Calculated properties

Task: estimate the PBEsol result for the band of the bend of OH bonded to Si (the lower in wavenumber of 2 such; one mode per cell) at the reacting site before the step O-Ru(C5H5)* + H2O + H2O → O-Ru(OH)* + CpH + H2O (earlier: RuCp2 binds at O-H and loses Cp as CpH) on OH-terminated α-cristobalite SiO2(101) with 4.9 single Si-OH groups per nm² (cell area 1.6 nm²) (remark: not checked against measurements; rough, from few k-points).
Answer: total in-plane IR intensity per cell (both components added) 100 km/mol

Task: estimate the r2SCAN+rVV10 result for the band of the Si-N stretch of NH2 bonded to Si (one mode per cell) at the reacting site after the step NH3(g) → NH2* + H* (at two bonded surface atoms (bare Si and bare Si)) on otherwise H-covered Si(110) (1.3 nm² cell) (remark: not checked against measurements; the product may have lower forms).
Answer: infrared intensity I⊥ (per cell, field perpendicular to the surface plane) 8.4 km/mol

Q: What does PBEsol give for the band of the Si-N stretch of NH2 bonded to Si (mixed with the motion of the slab's own bonds; the higher in wavenumber of 2 such; 4 modes per cell) at the reacting site before the step N-H* + SiMe3(NMe2) → N-SiMe3* + HNMe2 on Si3N4 (amorphous, surface NH2: 4.3 nm⁻², surface NH: 4.3 nm⁻²) (cell area 1.2 nm²) (remark: not checked against measurements; one small patch, and a learned potential made the glass; rough, from few k-points)?
A: The total in-plane IR intensity per cell (both components added) is 220 km/mol.

Q: What does r2SCAN+rVV10 give for the band of the symmetric C-H stretch of CH3 bonded to In (2 modes per cell) at the reacting site after the step InMe3 → InMe2* + Me* on clean Ru(0001) surface (cell area 1.0 nm²) (remark: not checked against measurements; the product may have lower forms)?
A: The infrared intensity I⊥ (per cell, field perpendicular to the surface plane) is 14 km/mol.

Q: What does r2SCAN+rVV10 give for the band of the O-H stretch of weakly hydrogen-bonded OH bonded to two Al (the lower in wavenumber of 2 such; 2 modes per cell) at the reacting site after the step Ru(chd)(CO)3 → Ru(chd)(CO)2* + CO (chd = 1,3-cyclohexadiene) on hydroxylated (0001) surface of α-Al2O3 at a bridging OH coverage of 15.3 nm⁻² (cell area 1.4 nm²) (remark: not checked against measurements; the product may have lower forms)?
A: The infrared intensity I⊥ (per cell, field perpendicular to the surface plane) is 120 km/mol.

Q: What does rev-vdW-DF2 give for the band of the W-F stretch of F bonded to W (one mode per cell) at the reacting site before the step WF4* → WF3* + F* (earlier: WF6 dissociates at its bond to F, then the fragment gives F to the face) on clean Mo(110) surface (cell area 1.1 nm²) (remark: not checked against measurements)?
A: The infrared intensity I⊥ (per cell, field perpendicular to the surface plane) is 35 km/mol.

Task: estimate the r2SCAN+rVV10 result for the band of the symmetric C-H stretch of CH3 bonded to N (6 modes per cell) at the reacting site after the step S-H* + Hf(NMe2)4 → S-Hf(NMe2)3* + HNMe2 on Ge(100)-(2×1) with coadsorbed SH and H (one pair per dimer, all SH along one edge of the dimer row) (cell area 1.3 nm²) (remark: not checked against measurements; the product may have lower forms).
Answer: infrared intensity I⊥ (per cell, field perpendicular to the surface plane) 80 km/mol

Q: What does rev-vdW-DF2 give for the band of the bend of CH bonded to two C, Ir and Ru (the 2nd highest in wavenumber of 3 such; one mode per cell) at the reacting site after the step Ru(EtCp)2 → C14H17Ru* + H* (Ru(EtCp)2 dissociates at a C-H bond of an ethyl's CH3) on clean Ir(111) surface (cell area 1.0 nm²) (remark: not checked against measurements; the product may have lower forms)?
A: The infrared intensity I⊥ (per cell, field perpendicular to the surface plane) is 0.3 km/mol.

Task: estimate the PBEsol result for the band of the rock of CH3 bonded to Si (the 2nd highest in wavenumber of 3 such; one mode per cell) at the reacting site after the step SiMe2(NMe2)2 → SiMe2(NMe2)* + NMe2* on adsorbate-free monoclinic HfO2(-111) (cell area 1.3 nm²) (remark: not checked against measurements; the product may have lower forms; rough, from few k-points).
Answer: total in-plane IR intensity per cell (both components added) 11 km/mol

Q: What does PBEsol give for the band of the C-C stretch of CH3 bonded to C (mixed with the O-C stretch of CH bonded to two C and O; the lower in wavenumber of 2 such; one mode per cell) at the reacting site after the step O-AlMe(OiPr)* + H2O → O-Al(OH)(OiPr)* + CH4 (earlier: AlMe2(OiPr) monomer binds at O-H and loses Me as CH4) on amorphous InGaZnO4 surface carrying 6.9 × 10¹⁴ OH/cm² (cell area 1.2 nm²) (remark: not checked against measurements; one small patch, and a learned potential made the glass; the product may have lower forms; rough, from few k-points)?
A: The total in-plane IR intensity per cell (both components added) is 34 km/mol.